Simulation summary

compound & symmetry & case & theory & remark & result \\
\hline
cubic perovskite SrSiO$_{3}$ & - & -1.6% uniaxial strain along [110] & PBEsol & - & lowest optical phonon frequency at Γ (imaginary shown as negative) 243.6 cm-1; average lattice thermal conductivity at 300 K 17.59 W/(m·K); orientation-averaged phonon thermal conductivity at 300 K for isotopically pure material 17.70 W/(m·K) \\
zirconium telluride (Zr$_{3}$Te) & Pm$\bar{3}$m & - & r2SCAN+SOC & - & volume per atom 21.9 Å³ per atom \\
NbSi$_{2}$C$_{3}$ & P6$_{3}$mc & - & r2SCAN & doubtful & intrinsic resistivity at 300 K 213.2 μΩ cm \\
SbS$_{2}$ & P2$_{1}$ & - & DD-RSH-CAM+SOC & - & theoretical VBM–CBM gap 1.63 eV \\